{"formula": "CCHCO on Pt(111)", "xc": "rev-vdW-DF2", "shortest C-Pt distance (adsorbate C, surface Pt) [Å]": 1.97, "length of the longest C-C bond within the adsorbed species [Å]": 1.51, "C–H bond length in the adsorbate [Å]": 1.10, "C–O bond length in the adsorbate [Å]": 1.20}